DFT results

compound, space group, method, N(E) within ~0.4 eV of E_F [states/eV per atom]
CGe3Si2, Imm2, DFT (LDA), 0.071